{"compound": "cubic silver hexafluoroarsenate", "space_group": "Fm-3m, no. 225", "method": "DFT (r2SCAN)", "electrons per atom (filled shells, Ag 4d)": 9.9, "band centre from the valence band top (filled shells, Ag 4d) [eV]": -0.50, "electrons per atom (filled shells, As 4s)": 0.6, "band centre from the valence band top (filled shells, As 4s) [eV]": -11.01, "electrons per atom (filled shells, As 4p)": 0.9, "band centre from the valence band top (filled shells, As 4p) [eV]": -7.25}
{"compound": "cubic K4BaU3O12", "space_group": "Im-3m, no. 229", "method": "DFT (r2SCAN)", "electrons per atom (filled shells, K 3p)": 6.0, "band centre from the valence band top (filled shells, K 3p) [eV]": -12.39, "electrons per atom (filled shells, Ba 5p)": 5.8, "band centre from the valence band top (filled shells, Ba 5p) [eV]": -10.07, "electrons per atom (filled shells, U 6d)": 1.7, "band centre from the valence band top (filled shells, U 6d) [eV]": -3.09}
{"compound": "monoclinic Ba4AsN", "space_group": "P2/m, no. 10", "method": "r²SCAN+rVV10", "electrons per atom (filled shells, Ba 5p)": 6.0, "band centre from the Fermi level (filled shells, Ba 5p) [eV]": -14.13, "electrons per atom (filled shells, As 4s)": 1.8, "band centre from the Fermi level (filled shells, As 4s) [eV]": -9.73, "electrons per atom (filled shells, As 4p)": 4.8, "band centre from the Fermi level (filled shells, As 4p) [eV]": -1.91}
{"compound": "cubic Fe2CoGa", "space_group": "F-43m, no. 216", "method": "DFT (r2SCAN)", "electrons per atom (filled shells, Ga 4p)": 2.8, "band centre from the Fermi level (filled shells, Ga 4p) [eV]": -3.96}
{"compound": "Tl3Sc3HfS8", "space_group": "R-3m", "method": "DFT (r2SCAN)", "electrons per atom (filled shells, Tl 6s)": 1.9, "band centre from the valence band top (filled shells, Tl 6s) [eV]": -4.71, "electrons per atom (filled shells, Tl 6p)": 0.9, "electrons per atom (filled shells, Sc 3d)": 1.6, "electrons per atom (filled shells, Hf 5d)": 2.5, "electrons per atom (filled shells, S 3p)": 4.7}
{"compound": "tetragonal YPt2In7", "space_group": "I4/mmm, no. 139", "method": "DFT (r2SCAN)", "electrons per atom (filled shells, In 5p)": 1.9, "band centre from the Fermi level (filled shells, In 5p) [eV]": -3.25}
{"compound": "Cs3As", "space_group": "P63cm", "method": "r²SCAN+rVV10", "electrons per atom (filled shells, Cs 5p)": 5.9, "band centre from the valence band top (filled shells, Cs 5p) [eV]": -10.02, "electrons per atom (filled shells, As 4s)": 1.8, "band centre from the valence band top (filled shells, As 4s) [eV]": -8.32, "electrons per atom (filled shells, As 4p)": 4.8, "band centre from the valence band top (filled shells, As 4p) [eV]": -0.38}
{"compound": "CsTlAg2Cl4", "space_group": "I222", "method": "r²SCAN+rVV10", "electrons per atom (filled shells, Cs 5p)": 6.0, "band centre from the valence band top (filled shells, Cs 5p) [eV]": -7.13, "electrons per atom (filled shells, Tl 6s)": 1.9, "band centre from the valence band top (filled shells, Tl 6s) [eV]": -3.94, "electrons per atom (filled shells, Tl 6p)": 0.8, "electrons per atom (filled shells, Ag 4d)": 9.8}